Relaxed structures from a DFT study of interstitial H near the interface of pseudomorphic In0.5Ga0.5As on InP(001)

They can include metastable forms and reference structures, such as a clean host or a free molecule. Learned potentials proposed many of the starting structures, and made any amorphous part.

A periodic cell (As112Ga48HIn144P80, charge +1), relaxed in HSE06:
385
Lattice="11.8138 11.8138 0 -11.8138 11.8138 0 0 0 35.5036" pbc="T T T"
As -1.535 1.567 0.745
As 1.535 4.336 0.744
As -7.442 7.474 0.745
As -1.535 7.472 0.742
As 4.372 7.474 0.744
As -4.372 10.243 0.744
As 1.537 10.243 0.743
As 7.443 10.243 0.745
As -7.442 13.381 0.745
As -1.535 13.381 0.745
As 4.373 13.38 0.744
As 7.443 16.15 0.744
As -4.371 16.15 0.745
As 1.536 16.15 0.745
As -1.534 19.288 0.746
As 1.535 22.057 0.746
In 0 -0.002 2.175
Ga -2.953 2.951 2.226
Ga 2.953 2.951 2.225
In -5.906 5.904 2.174
In 0 5.905 2.174
In 5.907 5.905 2.175
Ga -8.86 8.858 2.227
Ga -2.952 8.856 2.223
Ga 2.954 8.858 2.226
In -5.907 11.811 2.175
In 0.002 11.811 2.173
In 5.907 11.812 2.175
Ga -2.953 14.764 2.227
Ga 2.955 14.764 2.225
In 0.001 17.718 2.176
Ga -2.953 20.672 2.227
As -1.596 4.451 3.669
As 4.309 4.451 3.667
As -4.307 7.355 3.667
As 1.598 7.357 3.667
As -7.503 10.358 3.669
As -1.594 10.355 3.663
As 4.311 10.358 3.669
As 10.218 10.358 3.67
As -10.216 13.264 3.669
As -4.309 13.262 3.669
As 1.6 13.262 3.668
As 7.506 13.264 3.669
As -1.596 16.264 3.669
As 4.313 16.264 3.667
As -4.309 19.17 3.67
As 1.599 19.169 3.67
In 0.001 2.951 5.111
In -5.904 8.856 5.108
In 0.001 8.857 5.11
In 5.907 8.856 5.111
Ga -2.95 11.805 5.147
In -5.908 14.763 5.109
In 0.002 14.762 5.109
In 5.909 14.764 5.111
In 0.001 20.67 5.111
Ga -2.952 5.904 5.154
Ga 2.953 5.904 5.152
Ga -8.859 11.811 5.155
Ga 2.955 11.81 5.155
Ga 8.862 11.81 5.154
Ga -2.953 17.715 5.154
Ga 2.957 17.715 5.153
As -4.32 4.417 6.604
As 1.585 4.419 6.603
As -1.583 7.389 6.603
As 4.322 7.388 6.602
As -10.227 10.323 6.604
As -4.318 10.322 6.599
As 1.585 10.324 6.603
As 7.493 10.324 6.604
As -7.491 13.296 6.604
As -1.58 13.285 6.596
As 4.326 13.295 6.604
As 10.232 13.295 6.603
As -4.323 16.228 6.602
As 1.59 16.227 6.601
As -1.582 19.2 6.604
As 4.329 19.198 6.6
Ga -2.949 2.95 8.069
Ga 2.954 2.952 8.069
In -5.902 5.903 8.07
In 0.003 5.906 8.067
Ga -8.853 8.853 8.063
Ga -2.95 8.857 8.07
Ga 2.953 8.855 8.068
In -11.81 11.811 8.065
In -5.898 11.811 8.06
In 0.003 11.808 8.069
In 5.908 11.808 8.067
Ga -2.955 14.747 8.055
Ga 2.957 14.761 8.072
In -5.91 17.714 8.064
In 0.004 17.712 8.062
Ga -2.955 20.665 8.067
As -1.591 4.431 9.539
As 4.315 4.427 9.541
As -4.312 7.379 9.541
As 1.591 7.381 9.542
As -7.485 10.331 9.528
As -1.592 10.336 9.541
As 4.316 10.332 9.538
As 10.225 10.331 9.536
As -10.221 13.287 9.541
As -4.315 13.285 9.541
As 1.598 13.282 9.542
As 7.502 13.285 9.54
As -1.583 16.213 9.515
As 4.322 16.238 9.542
As -4.316 19.186 9.537
As 1.604 19.183 9.531
In 0.003 2.959 11.001
Ga -2.949 5.908 11.008
Ga 2.953 5.904 11.005
In 5.901 8.849 10.998
In -5.9 8.859 11.005
In 0 8.861 11.005
Ga -8.84 11.81 10.986
Ga -2.953 11.811 11.008
Ga 2.958 11.806 11.009
Ga 8.862 11.805 10.997
In -5.91 14.76 11.006
In 0.002 14.754 11.005
In 5.913 14.762 11.007
Ga -2.957 17.671 10.964
Ga 2.96 17.712 11.007
In 0.01 20.663 10.983
As -10.199 10.325 12.447
As -1.559 19.115 12.41
As -4.321 4.437 12.481
As 1.583 4.438 12.481
As -1.585 7.381 12.48
As 4.321 7.373 12.48
As -4.323 10.344 12.481
As 1.582 10.345 12.48
As 7.495 10.332 12.474
As -7.493 13.278 12.48
As -1.584 13.28 12.481
As 4.336 13.273 12.482
As 10.218 13.29 12.476
As -4.324 16.243 12.476
As 1.595 16.235 12.474
As 4.33 19.185 12.476
Ga -2.976 20.549 13.807
Ga -2.928 2.987 13.931
Ga 2.959 2.959 13.925
Ga -8.842 8.856 13.928
Ga -2.953 8.864 13.93
Ga 2.944 8.854 13.921
In -11.737 11.867 13.886
Ga -2.956 14.762 13.926
Ga 2.956 14.751 13.928
In -5.899 5.912 13.971
In 0.008 5.921 13.962
In -5.904 11.815 13.969
In -0.002 11.811 13.971
In 5.893 11.777 13.971
In -5.912 17.711 13.963
In 0.009 17.693 13.967
As -1.356 21.861 15.159
As -1.599 4.437 15.424
As 4.31 4.407 15.422
As -4.313 7.415 15.423
As 1.597 7.411 15.425
As -7.503 10.315 15.421
As -1.599 10.316 15.422
As 4.285 10.317 15.423
As -10.211 13.322 15.429
As -4.31 13.313 15.42
As 1.593 13.314 15.422
As 7.458 13.36 15.401
As -1.598 16.215 15.419
As 4.304 16.227 15.407
As -4.307 19.214 15.412
As 1.626 19.189 15.406
H 9.465 10.869 15.989
In 0.011 2.998 16.892
Ga -2.962 5.927 16.877
Ga 2.96 5.916 16.863
In -5.908 8.865 16.921
In -0.003 8.866 16.915
In 5.893 8.865 16.881
Ga -8.852 11.815 16.865
Ga -2.954 11.815 16.866
Ga 2.939 11.822 16.876
In -5.905 14.765 16.913
In -0.003 14.766 16.919
In 5.864 14.808 16.939
Ga -2.956 17.71 16.86
Ga 2.964 17.709 16.872
In 0.079 20.588 16.975
Ga 8.556 12.181 17.215
As 4.383 7.303 18.348
As -4.373 16.335 18.349
As -4.38 4.537 18.361
As 1.542 4.535 18.356
As -1.537 7.302 18.356
As -10.281 10.442 18.358
As -4.373 10.433 18.352
As 1.529 10.432 18.355
As 7.394 10.418 18.403
As -7.442 13.201 18.351
As -1.537 13.199 18.351
As 4.359 13.206 18.362
As 10.32 13.283 18.426
As 1.528 16.341 18.352
As -1.554 19.102 18.362
As 4.365 19.113 18.352
In 2.957 2.957 19.91
In -8.86 8.866 19.922
In -2.957 8.869 19.917
In 2.951 8.865 19.908
In -2.954 14.767 19.911
In 2.939 14.779 19.923
In -2.934 20.679 19.946
In -2.97 3.021 19.976
In -5.918 5.923 19.969
In 0.001 5.922 19.959
In 5.909 5.909 19.955
In -5.906 11.816 19.959
In -0.005 11.818 19.962
In 5.858 11.834 20.01
In -0.004 17.719 19.969
In 0.006 23.609 19.998
P 1.472 1.508 21.412
P -1.461 4.445 21.441
P -4.44 7.415 21.413
P 1.473 7.413 21.41
P 7.372 7.411 21.41
P -7.38 10.324 21.411
P -1.474 10.321 21.412
P 4.413 10.313 21.433
P -4.439 13.316 21.408
P 1.462 13.317 21.414
P 7.37 13.325 21.423
P -7.378 16.229 21.406
P -1.477 16.224 21.412
P 4.43 16.23 21.413
P 1.465 19.224 21.41
P -1.475 22.138 21.439
In 0.001 2.959 22.918
In -2.962 5.933 22.89
In 2.953 5.912 22.869
In -5.911 8.868 22.911
In -0.002 8.868 22.907
In 5.904 8.863 22.916
In -8.859 11.82 22.875
In -2.957 11.819 22.871
In 2.936 11.824 22.886
In 8.849 11.829 22.89
In -5.908 14.772 22.904
In -0.006 14.772 22.912
In 5.895 14.782 22.92
In -2.957 17.724 22.872
In 2.948 17.727 22.875
In 0.006 20.671 22.923
P -4.429 4.447 24.365
P 1.484 4.445 24.361
P -1.481 7.392 24.368
P 4.422 7.379 24.361
P 1.473 10.348 24.367
P 7.383 10.349 24.365
P -10.332 10.352 24.362
P -4.428 10.351 24.36
P -7.389 13.291 24.359
P -1.487 13.287 24.36
P 4.418 13.29 24.364
P 10.33 13.293 24.366
P -4.429 16.256 24.358
P 1.477 16.256 24.36
P -1.487 19.192 24.362
P 4.421 19.197 24.36
In -0.002 0.004 25.839
In -2.958 2.963 25.84
In 2.953 2.959 25.837
In -5.913 5.915 25.84
In -0.001 5.913 25.837
In 5.904 5.91 25.837
In -8.862 8.865 25.838
In -2.958 8.872 25.84
In 2.95 8.864 25.836
In 8.858 8.864 25.838
In -5.909 11.82 25.836
In -0.008 11.82 25.84
In 5.9 11.82 25.84
In -2.957 14.772 25.835
In 2.947 14.774 25.839
In -0.004 17.723 25.839
P 1.474 1.481 27.305
P -1.476 4.436 27.306
P 4.43 4.434 27.306
P -4.434 7.39 27.306
P 1.474 7.387 27.307
P 7.38 7.386 27.305
P -7.384 10.342 27.305
P -1.48 10.344 27.311
P 4.428 10.34 27.306
P 10.336 10.341 27.305
P -4.434 13.295 27.305
P 1.471 13.295 27.306
P 7.38 13.295 27.305
P -1.479 16.247 27.306
P 4.427 16.249 27.306
P 1.472 19.202 27.305
In -0.002 2.957 28.779
In -2.956 5.912 28.78
In 2.952 5.91 28.781
In -5.91 8.865 28.78
In -0.003 8.864 28.78
In 5.904 8.863 28.779
In -8.862 11.817 28.78
In -2.958 11.82 28.783
In 2.95 11.817 28.78
In 8.858 11.817 28.78
In -5.909 14.77 28.78
In -0.004 14.771 28.781
In 5.903 14.771 28.779
In -2.956 17.724 28.78
In 2.95 17.725 28.781
In -0.002 20.677 28.78
P -1.483 1.486 30.248
P -4.427 4.426 30.249
P 1.481 4.425 30.249
P -7.391 7.394 30.249
P -1.484 7.394 30.25
P 4.424 7.393 30.25
P -10.333 10.332 30.249
P 7.388 10.332 30.249
P -7.39 13.3 30.25
P 4.423 13.3 30.249
P 1.48 16.239 30.25
P -1.484 19.207 30.249
P -4.427 10.333 30.251
P 1.48 10.332 30.25
P -1.484 13.301 30.252
P -4.426 16.239 30.25
In -0.002 0.002 31.703
In -2.955 2.955 31.739
In 2.952 2.955 31.741
In -5.909 5.909 31.703
In -0.002 5.909 31.703
In 5.905 5.909 31.704
In -8.863 8.862 31.741
In -2.955 8.862 31.741
In 2.952 8.862 31.741
In 8.859 8.862 31.741
In -5.909 11.816 31.705
In -0.002 11.816 31.704
In 5.905 11.815 31.702
In -2.955 14.77 31.743
In 2.952 14.769 31.741
In -0.002 17.723 31.704
P -1.472 4.451 33.194
P 4.435 4.452 33.196
P -4.437 7.363 33.195
P 1.47 7.362 33.194
P -7.379 10.359 33.196
P -1.472 10.359 33.196
P 4.436 10.359 33.194
P 10.342 10.359 33.195
P -10.344 13.269 33.195
P -4.437 13.27 33.196
P 1.47 13.27 33.195
P 7.377 13.269 33.194
P -1.471 16.267 33.196
P 4.435 16.266 33.195
P -4.436 19.177 33.196
P 1.47 19.177 33.196
In -0.001 2.953 34.645
In -5.908 8.86 34.645
In 0 8.86 34.644
In 5.906 8.861 34.645
In -5.908 14.767 34.646
In -0.001 14.767 34.645
In 5.906 14.767 34.644
In -0.001 20.674 34.645
In -2.955 5.906 34.69
In 2.952 5.907 34.692
In -8.862 11.813 34.693
In -2.955 11.814 34.693
In 2.953 11.813 34.691
In 8.859 11.814 34.692
In -2.954 17.721 34.693
In 2.952 17.72 34.692

A periodic cell (As112Ga48HIn144P80, net moment 1 μB), relaxed in HSE06:
385
Lattice="11.8138 11.8138 0 -11.8138 11.8138 0 0 0 35.5036" pbc="T T T"
As -1.534 1.566 0.744
As 1.536 4.335 0.742
As -7.441 7.473 0.745
As -1.533 7.469 0.738
As 4.374 7.473 0.743
As -4.371 10.242 0.743
As 1.54 10.242 0.74
As 7.444 10.243 0.745
As -7.442 13.38 0.744
As -1.533 13.38 0.743
As 4.375 13.379 0.742
As 1.537 16.15 0.745
As 7.444 16.148 0.742
As -4.37 16.151 0.745
As -1.534 19.288 0.746
As 1.535 22.056 0.746
Ga -2.952 2.95 2.227
In -5.904 5.902 2.174
In 0.001 5.903 2.175
Ga -2.951 8.852 2.22
Ga 2.956 8.857 2.225
In -11.813 11.811 2.178
In -5.906 11.81 2.175
In 0.006 11.81 2.171
In 5.909 11.811 2.177
Ga -8.861 14.764 2.226
Ga -2.952 14.764 2.226
Ga 2.957 14.762 2.225
In -5.905 17.719 2.176
In 0.002 17.718 2.178
Ga -2.952 20.671 2.229
Ga 2.955 20.67 2.228
As -1.594 4.448 3.669
As 4.31 4.45 3.665
As -4.304 7.353 3.666
As 1.6 7.356 3.664
As -1.588 10.349 3.656
As -7.501 10.356 3.669
As 4.314 10.355 3.669
As 10.219 10.356 3.671
As -10.214 13.263 3.67
As -4.307 13.261 3.666
As 1.603 13.26 3.666
As 7.508 13.262 3.67
As -1.594 16.262 3.669
As 4.316 16.26 3.666
As -4.307 19.169 3.671
As 1.601 19.168 3.67
In 0.002 2.948 5.116
In -5.901 8.853 5.109
In 0.005 8.854 5.112
In 5.91 8.856 5.116
Ga -2.944 11.799 5.138
In -5.907 14.762 5.109
In 0.005 14.76 5.11
In 5.911 14.762 5.115
In 0.003 20.668 5.116
Ga -2.949 5.901 5.156
Ga 2.954 5.903 5.152
Ga -8.857 11.809 5.157
Ga 2.958 11.807 5.157
Ga 8.864 11.808 5.159
Ga -2.952 17.713 5.157
Ga 2.96 17.711 5.152
As -4.316 4.415 6.605
As 1.588 4.419 6.602
As -1.577 7.385 6.603
As 4.323 7.385 6.601
As -10.224 10.322 6.605
As -4.307 10.319 6.59
As 1.589 10.321 6.603
As 7.496 10.322 6.607
As -7.488 13.295 6.603
As -1.576 13.275 6.587
As 4.329 13.29 6.605
As 10.235 13.291 6.607
As -4.322 16.226 6.601
As 1.593 16.224 6.599
As -1.58 19.197 6.605
As 4.332 19.193 6.598
In -5.885 11.809 8.05
Ga -2.951 14.736 8.047
Ga -2.948 2.946 8.075
In -5.899 5.9 8.073
In 0.006 5.902 8.073
Ga -8.849 8.848 8.063
Ga -2.945 8.855 8.07
Ga 2.957 8.852 8.073
In -11.807 11.807 8.075
In 0.006 11.805 8.072
In 5.913 11.806 8.076
Ga -8.859 14.765 8.072
Ga 2.961 14.758 8.073
In -5.909 17.713 8.067
In 0.009 17.709 8.064
Ga -2.951 20.663 8.075
As -1.585 4.424 9.542
As 4.317 4.425 9.543
As -4.305 7.377 9.538
As 1.594 7.379 9.545
As -7.465 10.324 9.508
As -1.588 10.332 9.543
As 4.321 10.326 9.541
As 10.229 10.327 9.543
As -10.216 13.287 9.541
As -4.313 13.283 9.539
As 1.601 13.278 9.54
As 7.506 13.282 9.545
As -1.579 16.196 9.499
As 4.325 16.233 9.541
As -4.315 19.182 9.536
As 1.604 19.183 9.531
Ga -2.95 17.652 10.949
In 0.001 2.947 11.015
Ga -2.946 5.903 11.009
Ga 2.956 5.902 11.013
In -5.895 8.854 11.005
In 0.004 8.858 11.014
In 5.912 8.852 11.011
Ga -8.816 11.803 10.966
Ga -2.951 11.809 11.009
Ga 2.963 11.804 11.011
Ga 8.867 11.802 11.012
In -5.908 14.758 11.012
In 0.007 14.752 11.006
In 5.915 14.759 11.015
Ga 2.962 17.71 11.006
In 0.012 20.659 11.001
As -10.165 10.329 12.415
As -1.567 19.091 12.389
As -4.315 4.436 12.479
As 1.583 4.435 12.484
As -1.583 7.375 12.483
As 4.325 7.372 12.483
As -4.321 10.343 12.482
As 1.588 10.343 12.483
As 7.501 10.332 12.485
As -7.493 13.277 12.479
As -1.582 13.278 12.481
As 4.338 13.266 12.483
As 10.221 13.282 12.491
As -4.323 16.243 12.474
As 1.595 16.235 12.473
As 4.338 19.179 12.472
Ga -2.949 20.544 13.805
Ga -2.954 2.968 13.95
Ga 2.952 2.952 13.934
Ga -8.842 8.853 13.919
Ga -2.953 8.86 13.933
Ga 2.956 8.86 13.932
In -11.719 11.83 13.87
Ga -2.953 14.765 13.927
Ga 2.962 14.752 13.926
In -5.899 5.901 13.973
In 0.004 5.911 13.975
In -5.906 11.814 13.971
In 0.002 11.811 13.975
In 5.921 11.806 13.992
In -5.904 17.717 13.973
In 0.012 17.705 13.964
As -1.256 21.766 15.056
As -1.6 4.423 15.429
As 4.31 4.407 15.421
As -4.313 7.41 15.423
As 1.599 7.411 15.424
As -7.505 10.314 15.419
As -1.598 10.314 15.422
As 4.305 10.319 15.426
As -10.227 13.317 15.428
As -4.31 13.314 15.42
As 1.597 13.314 15.422
As 7.458 13.373 15.433
As -1.595 16.22 15.417
As 4.311 16.215 15.411
As -4.304 19.226 15.415
As 1.652 19.17 15.403
H 9.603 10.964 16.079
In -0.011 2.971 16.923
Ga -2.962 5.918 16.878
Ga 2.959 5.914 16.868
In -5.912 8.862 16.919
In 0 8.864 16.918
In 5.915 8.883 16.914
Ga -8.865 11.812 16.862
Ga -2.954 11.815 16.866
Ga 2.951 11.822 16.875
In -5.908 14.767 16.914
In 0.001 14.77 16.916
In 5.877 14.799 16.938
Ga -2.954 17.72 16.858
Ga 2.977 17.698 16.862
In 0.086 20.576 16.935
Ga 8.71 12.018 17.072
As 4.38 7.304 18.346
As -10.302 10.444 18.348
As -7.449 13.201 18.348
As -1.537 13.203 18.349
As -4.374 16.34 18.347
As -4.385 4.543 18.367
As 1.536 4.532 18.352
As -1.538 7.301 18.356
As -4.375 10.432 18.35
As 1.532 10.433 18.354
As 7.375 10.455 18.424
As 4.357 13.211 18.367
As 10.272 13.302 18.447
As 1.528 16.346 18.352
As -1.556 19.119 18.355
As 4.36 19.116 18.354
In 2.95 2.959 19.908
In -8.875 8.876 19.908
In -2.958 8.869 19.913
In 2.953 8.866 19.91
In 8.848 8.886 19.922
In -2.957 14.771 19.906
In 2.936 14.78 19.919
In -2.972 3.029 19.983
In -5.92 5.93 19.968
In -0.001 5.918 19.96
In 5.906 5.913 19.953
In -5.912 11.819 19.953
In -0.004 11.82 19.958
In 5.85 11.83 20.017
In 11.796 11.828 19.972
In -0.014 17.73 19.956
P 1.468 1.509 21.413
P -4.443 7.421 21.418
P 1.47 7.414 21.411
P 7.371 7.412 21.41
P -7.387 10.326 21.407
P -1.475 10.324 21.411
P 4.396 10.318 21.448
P -4.441 13.317 21.405
P 1.458 13.32 21.416
P 7.358 13.333 21.429
P -7.38 16.23 21.406
P -1.48 16.229 21.408
P 4.425 16.235 21.414
P 1.46 19.229 21.406
P -1.481 22.143 21.422
P -1.468 4.461 21.455
In -0.002 2.965 22.911
In -2.963 5.943 22.897
In 2.951 5.913 22.866
In -5.917 8.874 22.906
In -0.004 8.869 22.905
In 5.899 8.865 22.909
In -8.864 11.824 22.868
In -2.96 11.822 22.867
In 2.925 11.825 22.892
In 8.847 11.831 22.874
In -5.911 14.774 22.901
In -0.011 14.777 22.906
In 5.89 14.786 22.92
In -2.961 17.727 22.866
In 2.942 17.733 22.867
In -0.006 20.681 22.907
P 1.482 4.447 24.363
P -4.434 4.453 24.368
P -1.483 7.402 24.378
P 4.419 7.38 24.363
P 1.464 10.349 24.375
P -10.337 10.353 24.358
P -4.432 10.355 24.36
P 7.38 10.352 24.36
P -7.392 13.292 24.358
P -1.491 13.291 24.36
P 4.411 13.295 24.368
P 10.327 13.295 24.361
P -4.431 16.257 24.358
P 1.473 16.26 24.358
P -1.489 19.197 24.358
P 4.416 19.201 24.358
In -0.006 0.008 25.831
In -2.96 2.965 25.833
In 2.951 2.961 25.833
In -5.918 5.92 25.837
In -0.003 5.915 25.835
In 5.902 5.911 25.833
In -8.867 8.869 25.832
In -2.962 8.879 25.842
In 2.948 8.865 25.834
In 8.854 8.867 25.83
In -5.912 11.823 25.834
In -0.015 11.823 25.842
In 5.898 11.822 25.833
In -2.961 14.774 25.833
In 2.942 14.779 25.837
In -0.008 17.728 25.832
P 1.472 1.482 27.303
P -1.479 4.438 27.305
P 4.429 4.435 27.307
P -4.438 7.393 27.307
P 1.472 7.389 27.309
P 7.378 7.388 27.303
P -7.387 10.344 27.304
P -1.484 10.348 27.317
P 4.426 10.342 27.305
P 10.334 10.343 27.302
P -4.436 13.297 27.307
P 1.467 13.298 27.308
P 7.377 13.297 27.303
P -1.481 16.25 27.304
P 4.424 16.253 27.307
P 1.47 19.204 27.303
In -0.004 2.958 28.775
In -2.958 5.914 28.776
In 2.951 5.911 28.779
In -5.913 8.868 28.779
In -0.004 8.866 28.779
In 5.903 8.865 28.775
In -8.865 11.819 28.777
In -2.962 11.824 28.786
In 2.948 11.819 28.777
In 8.856 11.819 28.774
In -5.911 14.772 28.78
In -0.007 14.774 28.779
In 5.902 14.773 28.775
In -2.958 17.726 28.777
In 2.946 17.728 28.779
In -0.005 20.68 28.775
P -1.485 1.486 30.246
P -4.428 4.427 30.247
P 1.48 4.425 30.249
P -7.393 7.395 30.25
P -1.485 7.394 30.25
P 4.424 7.394 30.249
P -10.335 10.333 30.248
P 1.48 10.334 30.25
P 7.387 10.333 30.246
P -7.392 13.3 30.25
P 4.422 13.302 30.247
P -1.485 19.208 30.248
P -4.431 10.334 30.253
P -1.486 13.304 30.254
P -4.427 16.241 30.25
P 1.478 16.242 30.25
In -0.003 0.003 31.701
In -2.956 2.955 31.736
In 2.95 2.956 31.74
In -5.91 5.91 31.701
In -0.003 5.909 31.701
In 5.905 5.91 31.703
In -8.865 8.864 31.74
In -2.957 8.863 31.74
In 2.952 8.863 31.738
In 8.858 8.863 31.738
In -5.912 11.817 31.706
In -0.003 11.817 31.703
In 5.905 11.817 31.699
In -2.957 14.772 31.743
In 2.951 14.77 31.738
In -0.004 17.725 31.703
P -1.472 4.45 33.192
P 4.435 4.452 33.195
P -4.438 7.362 33.194
P 1.471 7.362 33.193
P -7.381 10.359 33.196
P -1.472 10.359 33.194
P 4.437 10.359 33.192
P 10.342 10.359 33.194
P -10.345 13.269 33.194
P -4.438 13.271 33.197
P 1.471 13.271 33.194
P 7.377 13.269 33.192
P -1.472 16.268 33.197
P 4.435 16.266 33.194
P -4.436 19.177 33.195
P 1.469 19.177 33.196
In -0.002 2.953 34.644
In -5.909 8.859 34.644
In 0 8.86 34.643
In 5.907 8.861 34.644
In -5.909 14.768 34.646
In 0 14.768 34.645
In 5.907 14.767 34.643
In -0.002 20.675 34.646
In -2.955 5.904 34.688
In 2.952 5.907 34.691
In -8.863 11.813 34.693
In -2.954 11.814 34.692
In 2.955 11.814 34.689
In 8.859 11.814 34.691
In -2.954 17.722 34.694
In 2.952 17.721 34.692
